Crystal & Symmetry & Method & Result \\
\hline
B12Br15K3Sn & R3, no. 146 & DFT-r2SCAN & volumetric mass density 3.01 g/cm^3; energy above the lowest-energy combination of other phases 17 meV atom⁻¹; cohesive energy Ec 4.06 eV per atom \\
gold monosulfide (AuS) & C2/m, no. 12 & DFT-r2SCAN & compression modulus 23 GPa \\
C5Cl4Hf7 & P-3m1, no. 164 & DFT-r2SCAN & V/N 16.2 A^3/atom \\
Hf2V3Si & P63/mmc & DFT-r2SCAN & ΔEf -0.34 eV per atom \\